According to PBEsol, a neutral La vacancy (next to 1 S, 2 Se and 3 Te) in La4Te2SeS [P2/m] (32-atom cell) has a density of states within about 0.4 eV of the Fermi level of 0.499 states/eV per atom.